Pd (111) on a LiGaO₂ (010) (β-NaFeO2 structure) substrate by r2SCAN+rVV10 => equilibrium interfacial distance d0 2.07 Å
Pd (111) on a CaMoO₄ (001) (scheelite structure) substrate by r2SCAN+rVV10 => equilibrium interfacial distance d0 1.83 Å
Rh(111) on HfO2(−111) (baddeleyite structure) by r2SCAN+rVV10 => equilibrium interfacial distance d0 1.79 Å
Rh (111) on a TiO₂ (101) (anatase structure) substrate by r2SCAN+rVV10 => equilibrium interfacial distance d0 1.87 Å